First-principles data

1. PdAu2 [R-3m]: HSE06 (remark: doubtful: it includes the strain energy of another functional's geometry) E_f -0.08 eV per atom
2. Ba2F5 [Ibam]: r²SCAN+SOC E_f -3.54 eV per atom
3. Mg3Pb4Se7 [C2/m]: vdW-DF2 (remark: doubtful: it includes the strain energy of another functional's geometry) E_f -0.86 eV per atom
4. K2Ni4TeSe3 [Amm2]: HSE06 E_f -0.53 eV per atom
5. Sc4ZrRh5 [P4/mmm]: vdW-DF (remark: doubtful: it includes the strain energy of another functional's geometry) E_f -1.02 eV per atom
6. Ta2RuCo2Ni3 [Amm2]: N12 (remark: doubtful) E_f -0.30 eV per atom
7. ZrSe2Br2 [P-1]: rVV10 E_f -1.26 eV per atom
8. Ti2W5 [R-3m]: r²SCAN+SOC E_f -0.05 eV per atom
9. LaSnSe [I4/mmm]: r²SCAN+SOC (remark: doubtful: it includes the strain energy of another functional's geometry) E_f -1.54 eV per atom
10. Li9Sb2As [Immm]: MACE-MPA-0 (machine-learned potential) E_f -0.65 eV per atom
11. Li2MgZrSe4 [P2/m]: HSE06 E_f -1.47 eV per atom
12. TiPdIn [P-62m]: r²SCAN (remark: doubtful) E_f -0.51 eV per atom